We ran hybrid DFT (HSE06) on a nearest-neighbor Au_Si–Cᵢ pair in c-Si (charge -2, spin 1/2, about Cs symmetry, nucleus: Si with 4 Si at 2.33 to 2.37 Å, 3.29 Å from the atom with the most spin, mean of 2 alike) and found that its N↑ − N↓ in the atom's Voronoi cell is 0.048 electrons, its PAW-sphere s spin population of the atom is 0.008 electrons and its integrated p spin density inside the atomic PAW sphere is 0.018 electrons.